Computed values

HSE06 ΔSCF gives an O atom (bonded to 1 H at 0.96 Å, 2 Zn at 1.97 to 2.08 Å and 1 In at 2.22 Å; bonded to the added H; 2.9 Å into the amorphous InGaZn4O7 from the interface) at Al on Zn's site with added H (charge +2; 2.2 Å into the amorphous InGaZn4O7 from the interface) in a stack of amorphous Al2O3 on amorphous InGaZn4O7 (remark: atoms' shifts narrowly missed their lab check; one small model of the interface; includes a wider rearrangement of the stack) an E<sub>B</sub> − ⟨E<sub>B</sub>⟩ for O 1s (average taken inside the amorphous InGaZn<sub>4</sub>O<sub>7</sub> without the defect) of 2.04 eV.
r2SCAN meta-GGA gives ZrO<sub>2</sub>:(Al,Ta) in the polar Pca2₁ phase, on 12.5% and 12.5% of cation sites respectively (zero stress, single Zr<sub>24</sub>Al<sub>4</sub>Ta<sub>4</sub>O<sub>64</sub> SQS, single domain, axis 1 ∥ long axis, axis 3 ∥ P (fluorite reference)) (remark: not checked against measurements) an elastic constant C<sub>11</sub> of 186 GPa, an elastic constant C<sub>22</sub> of 350 GPa, an elastic constant C<sub>33</sub> of 340 GPa, an elastic constant C<sub>23</sub> of 118 GPa, an elastic constant C<sub>13</sub> of 37 GPa and an elastic constant C<sub>12</sub> of 76 GPa.